DFT results

Rb2K2AuICl2 (space group P2/m)
functional: SOGGA
remark: doubtful: it includes the strain energy of another functional's geometry
enthalpy of mixing ΔH_mix from the P2/m end members Rb4AuICl2 and K4AuICl2: 8.618 meV/atom